First-principles data

Q: What does DFT (PBEsol) give for fluorite-type PtGa2 (Fm-3m) (remark: doubtful)?
A: The DOS within ~0.4 eV of EF is 0.436 states/eV per atom.

Q: What does PBE+rVV10L give for AuCoSi2 (Pmn21)?
A: The DOS within ~0.4 eV of EF is 0.369 states/eV per atom.